DFT results

Crystal & Symmetry & System & Method & Result \\
\hline
YAG (Y$_3$Al$_5$O$_{12}$) & Ia-3d & Sc$_{\mathrm{Y}}$ center & r2SCAN & Bader charge of the Sc atom in charge state 0 2.15 e; Bader charge of the Sc atom in charge state -1 1.81 e \\
GaAlSb2 & P-4m2 & Sc on Al's site, an ordered alloy & r2SCAN+rVV10 & Bader charge of the Sc atom in charge state 0 1.58 e \\
ordered In$_{0.5}$Al$_{0.5}$P & P-4m2 & Sc$_{\mathrm{Al}}$ center & r2SCAN & Bader charge of the Sc atom in charge state 0 1.74 e \\